compound  space group  case  functional  remark  result
SnGaSe3  P-31m  -0.75% (0001) biaxial strain  r2SCAN+D3(BJ)  -  energy relative to the unstrained cell 1.307 meV/atom; mean in-plane stress, positive in tension -1.108 GPa
LaNiO2  P4/mmm  -2.4% biaxial strain in the (001) plane, other dimensions held  LDA+U  doubtful  energy relative to the unstrained cell 22.05 meV/atom; mean in-plane stress, positive in tension -12.45 GPa
TaZrScO6  P42nm  +2.4% (001) biaxial strain  DFT-r2SCAN  -  energy relative to the unstrained cell 15.28 meV/atom; mean in-plane stress, positive in tension 8.093 GPa
Pb3CdS2Se2  R3m  +3.6% shear strain between [11-20] and [1-100]  DFT (LDA)  -  energy relative to the unstrained cell 2.755 meV/atom; shear stress 1.002 GPa
scheelite-type VScO4  I41/a  +0.75% (001) biaxial strain  r2SCAN+rVV10  -  energy relative to the unstrained cell 1.280 meV/atom; mean in-plane stress, positive in tension 2.631 GPa
geikielite (TiMgO3)  -  -4.5% [0001] uniaxial strain, lateral dimensions fixed  PET-MAD-S 1.6 (machine-learned potential)  -  energy relative to the unstrained cell 18.96 meV/atom; uniaxial stress, positive in tension -13.69 GPa
B19 AuTi  -  +1.5% (001) biaxial strain, out-of-plane dimension fixed  EAM (force field)  -  energy relative to the unstrained cell 6.652 meV/atom; mean in-plane stress, positive in tension 3.842 GPa
HgB2C8N8  P-3m1  +3% (0001) biaxial strain  PET-MAD-S 1.6+D3(BJ) (machine-learned potential)  -  energy relative to the unstrained cell 3.530 meV/atom; mean in-plane stress, positive in tension 1.203 GPa